Computed values

4H-SiC, aluminum replacing silicon, 4H polytype, charge 0, spin 1/2, on the hexagonal site of Si, about C1 symmetry, nucleus: C with 3 Si at 1.85 to 1.86 Å and 1 Al at 1.99 Å, 3.23 Å from the atom with the most spin by PBEsol on HSE06 geometries (remark: the cell is far too small for this state; sensitive to the k-mesh) -> carbon-13 contact hyperfine coupling 2.86 MHz, anisotropic ¹³C HFC A_aniso (A∥ = A_iso + 2A_aniso) 5.38 MHz, spin-up minus spin-down electron count in the atom's Voronoi cell 0.052 electrons
aqueous oxidation of the Si-Si bond of Si(SiH3)F2-SiH3 (a cluster model of silicon) by peracetic acid with HF, 3 further explicit waters, etchant at 1 mol/L, its parts already together, multistep oxidation by LC-ωPBE-D3(BJ)/SMD//B3LYP-D4 (remark: this method missed its lab check) -> Δ‡G at 25 °C (greatest increase from the reactants or any preceding local minimum) 71.5 kJ/mol, per-bond log10 TST rate (rate in s⁻¹) for 1 M preassociated etchant at T = 25 °C 0.3